DFT results

With HSE06, we obtain for Se on the As site (Se_As) (site 2 of 2) in In₄P₂AsSb (space group Cm, No. 8) (1/6 substitution) (remark: doubtful: it includes the strain energy of another functional's geometry) an energy of substitution of 0.17 eV.